Q: What does r2SCAN give for Ca5MgWO6F6 (space group #1)?
A: The shear modulus G is 47 GPa and the Young's modulus is 120 GPa.

Q: What does r2SCAN give for CuMnS2 (copper manganese sulfide) (space group #8)?
A: The shear modulus G is 34 GPa and the Young's modulus is 89 GPa.

Task: estimate the r2SCAN result for TiWN2 (titanium tungsten nitride) (space group #160).
Answer: shear modulus G 192 GPa and Young's modulus 482 GPa

Q: What does r2SCAN+rVV10 give for NbPt3 (space group Pmmn)?
A: The shear modulus G is 96 GPa and the Young's modulus is 258 GPa.

Task: estimate the r2SCAN result for CdGa3As3Te (space group #186).
Answer: shear modulus G 31 GPa and Young's modulus 78 GPa

Q: What does r2SCAN+rVV10 give for Zr2SnN4 (space group Fd-3m)?
A: The shear modulus G is 107 GPa and the Young's modulus is 273 GPa.

Q: What does r2SCAN give for Pt8Pb (space group R-3m)?
A: The shear modulus G is 36 GPa and the Young's modulus is 103 GPa.

Task: estimate the PBEsol result for Th3As2Se (space group #71).
Answer: shear modulus G 42 GPa and Young's modulus 112 GPa

Q: What does r2SCAN+rVV10 give for Cd2SF2 (space group #164)?
A: The shear modulus G is 36 GPa and the Young's modulus is 97 GPa.

Task: estimate the r2SCAN+rVV10 result for Ba4N2I (space group R-3m).
Answer: shear modulus G 7 GPa and Young's modulus 19 GPa

Q: What does r2SCAN+U give for Ni9Co2O12 (nickel cobalt oxide) (space group #12)?
A: The shear modulus G is 105 GPa and the Young's modulus is 268 GPa.

Q: What does r2SCAN+rVV10 give for Zr5TlB8Bi (space group #156)?
A: The shear modulus G is 84 GPa and the Young's modulus is 203 GPa.